Simulation summary

Formula & Symmetry & Functional & ΔH$_{f}$ [eV atom⁻¹] \\
\hline
FeGeTe$_{3}$ & Pca2$_{1}$ & r2SCAN+rVV10 & 0.03 \\
Al$_{2}$SnO$_{5}$ & P$\bar{1}$ & r2SCAN+rVV10 & -2.74 \\
Sn3MoO6 & Pc & r2SCAN+rVV10 & -1.79 \\
NiBe2 & Pnma & r²SCAN & -0.35 \\
InGaSeS & R3m & r2SCAN+rVV10 & -0.68 \\
ZrFeSn$_{2}$ & P$\bar{4}$m2 & r²SCAN & -0.28 \\
Cu$_{2}$SnO$_{5}$ & C2/c & r2SCAN+rVV10 & -1.10 \\
MgZnAlNbO6 & R3 & PBEsol & -2.55 \\
GaTiSbO$_{6}$ & P2$_{1}$/c & r2SCAN+rVV10 & -2.38 \\
SrCaLu2O5 & P21/m & r²SCAN & -3.51 \\
Ti$_{3}$Te$_{7}$ & C2/m & r2SCAN+rVV10 & -0.74 \\
La$_{2}$AlO$_{4}$ & I4/mmm & r²SCAN & -3.44 \\
AgCuNi$_{2}$Fe$_{2}$O$_{4}$(BO$_{3}$)$_{2}$ & Pbam & r2SCAN+U & -1.57 \\
BiPt$_{3}$O$_{4}$ & Pm$\bar{3}$n & r²SCAN & -0.46 \\
Ni$_{2}$WO$_{4}$(O$_{2}$) & Pc & r2SCAN+U & -1.54 \\
RuNF$_{2}$ & P2$_{1}$/c & r2SCAN+rVV10 & -1.30 \\